First-principles data

Crystal  Symmetry  System  Functional  Remark  Result  measured
ordered Ge₀.₅Si₂.₅N₄  Pm  -  HSE06@PBE  -  theoretical band gap 5.42 eV  -
In2GaAlN4  Pm  -  LDA  doubtful: it includes the strain energy of another functional's geometry  energy of mixing from Ga3AlN4 and In3AlN4 in the Pm structure -2.063 meV/atom  -
intermetallic CoNi₃Ag₄Cu₈  P3m1  -  EAM (force field)  -  elastic Debye temperature 257.6 K  -
BiSb3Te6  Pm  -  LDA  doubtful: it includes the strain energy of another functional's geometry  formation energy -0.14 eV/atom  -
hexagonal La2O3  P-3m1  P substituting for O (4-fold site), 1 in 18  GGA-PBE  -  substitution energy 7.19 eV  -
AgGaTe2  I-42d  -  LDA  -  theoretical band gap 0.27 eV  band gap = 1.32 eV (chalcopyrite, 298 K, direct)
ilmenite-type ZnSnO₃  R-3  (0001)-oriented surface, 14.0 Å thick  PBE+D3  -  ionization potential 6.75 eV  -
ZrTiSi2  Pmn21  (100) surface, 5.6 Å film  GGA-PBE  -  surface energy 1.81 J/m2  -